{"formula": "B4SrTc", "sg": "#55", "xc": "a learned potential, at 300 K with vibrations, on a structure that the potential relaxed and DFT didn't", "finite-temperature volume V at 300 K (MLIP, vibrations included) [A^3/atom]": 11.12}